Compound; Case; Theory; Remark; Enthalpy of mixing from the two-dimensional end members WMoSe4 and WMoTe4 of the same structure type [meV per atom]
WMoTeSe3; two-dimensional (2D) nanosheet; LAK; doubtful: it includes the strain energy of another functional's geometry; 10.59
WMoTe2Se2; two-dimensional (2D) nanosheet; LAK; doubtful: it includes the strain energy of another functional's geometry; 10.85